Calculated properties

Calculations on Ru-99 Moessbauer spectrometry of V2CrRu (space group P4/mmm) with r2SCAN yield a ruthenium isomer shift referenced to metallic ruthenium of 0.22 mm/s, a quadrupole coupling eQV_zz at the Ru site of 0.32 mm/s, a Vzz(Ru) of 4.15 ×10²¹ V/m² and an asymmetry parameter of the electric field gradient at Ru of 0.00.

Calculations on Ru-99 Moessbauer spectrometry of ScCoRuGe (space group F-43m) with r2SCAN yield a ruthenium isomer shift referenced to metallic ruthenium of -0.50 mm/s and a quadrupole coupling eQV_zz at the Ru site of 0.00 mm/s.

With r2SCAN, we obtain for Ru-99 Moessbauer spectrometry of La3Ru2Ga7 (space group Cmmm) a ruthenium isomer shift referenced to metallic ruthenium of -0.31 mm/s, a quadrupole coupling eQV_zz at the Ru site of 0.07 mm/s, a Vzz(Ru) of 0.85 ×10²¹ V/m² and an asymmetry parameter of the electric field gradient at Ru of 0.15.

Calculations on Ru-99 Moessbauer spectrometry of ZrTa2Ru (space group Immm) with r2SCAN yield a ruthenium isomer shift referenced to metallic ruthenium of -0.01 mm/s, a quadrupole coupling eQV_zz at the Ru site of -0.42 mm/s, a Vzz(Ru) of -5.46 ×10²¹ V/m² and an asymmetry parameter of the electric field gradient at Ru of 0.47.

Calculations on Ru-99 Moessbauer spectrometry of RuPd3Al4 (space group P4/mmm) with r2SCAN yield a ruthenium isomer shift referenced to metallic ruthenium of -0.44 mm/s, a quadrupole coupling eQV_zz at the Ru site of 0.41 mm/s, a Vzz(Ru) of 5.23 ×10²¹ V/m² and an asymmetry parameter of the electric field gradient at Ru of 0.00.

With r2SCAN, we obtain for the 99Ru Mössbauer spectrum of TiRuSn (space group Pnma) a ruthenium isomer shift referenced to metallic ruthenium of -0.45 mm/s, a quadrupole coupling eQV_zz at the Ru site of 0.47 mm/s, a Vzz(Ru) of 6.00 ×10²¹ V/m² and an asymmetry parameter of the electric field gradient at Ru of 0.13.

With r2SCAN, we obtain for the 99Ru Mössbauer spectrum of Sr2InRuO6 (space group C2/m) a ruthenium isomer shift referenced to metallic ruthenium of 0.05 mm/s, a quadrupole coupling eQV_zz at the Ru site of 0.04 mm/s, a Vzz(Ru) of 0.49 ×10²¹ V/m² and an asymmetry parameter of the electric field gradient at Ru of 0.74.

Calculations on Ru-99 Moessbauer spectrometry of Tc3Ru (space group P63/mmc) with r2SCAN yield a ruthenium isomer shift referenced to metallic ruthenium of 0.09 mm/s, a quadrupole coupling eQV_zz at the Ru site of -0.05 mm/s, a Vzz(Ru) of -0.59 ×10²¹ V/m² and an asymmetry parameter of the electric field gradient at Ru of 0.00.

With r2SCAN, we obtain for Ru-99 Moessbauer spectrometry of Ta2RuPd6 (space group C2/m) a ruthenium isomer shift referenced to metallic ruthenium of -0.12 mm/s, a quadrupole coupling eQV_zz at the Ru site of -0.61 mm/s, a Vzz(Ru) of -7.90 ×10²¹ V/m² and an asymmetry parameter of the electric field gradient at Ru of 0.16.

Calculations on Ru-99 Moessbauer spectrometry of Ta6Nb3Ru (space group P21/m) with r2SCAN yield a ruthenium isomer shift referenced to metallic ruthenium of 0.00 mm/s, a quadrupole coupling eQV_zz at the Ru site of -0.27 mm/s, a Vzz(Ru) of -3.54 ×10²¹ V/m² and an asymmetry parameter of the electric field gradient at Ru of 0.32.

Calculations on Ru-99 Moessbauer spectrometry of ScNiRu2B (space group P4/mmm) with r2SCAN yield a ruthenium isomer shift referenced to metallic ruthenium of -0.22 mm/s, a quadrupole coupling eQV_zz at the Ru site of 0.78 mm/s, a Vzz(Ru) of 10.1 ×10²¹ V/m² and an asymmetry parameter of the electric field gradient at Ru of 0.94.

With r2SCAN, we obtain for the 99Ru Mössbauer spectrum of Sc3RuIn (space group Fmmm) a ruthenium isomer shift referenced to metallic ruthenium of 0.21 mm/s, a quadrupole coupling eQV_zz at the Ru site of -1.00 mm/s, a Vzz(Ru) of -12.9 ×10²¹ V/m² and an asymmetry parameter of the electric field gradient at Ru of 0.35.